Computed values

Crystal & Space group & Case & Functional & Remark & Result \\
\hline
C2H4 adsorbed on W(110) & - & - & RPBE//rev-vdW-DF2 & the same calculation in rev-vdW-DF2 missed its lab check on binding energies & harmonic Gibbs free energy of adsorption at 10 Pa and 200 °C 0.14 eV; harmonic Gibbs free energy of adsorption at 10 Pa and 300 °C 0.40 eV; harmonic Gibbs free energy of adsorption at 10 Pa and 400 °C 0.65 eV \\
HfAl & Cmcm & Hf vacancy & RPBE & the same calculation in r2SCAN missed its lab check on diffusion in compounds & defect formation energy (effective), E$_{f}$^eff, for the on-stoichiometry crystal at 300 °C 2.69 eV \\